Calculated properties

- Sn2Pb2S3Se (No. 47): MS-PBEl (remark: doubtful: the cell and its end members may not have kept one structure) mixing energy relative to Pb4S3Se and Sn4S3Se in the Pmmm structure 11.40 meV per atom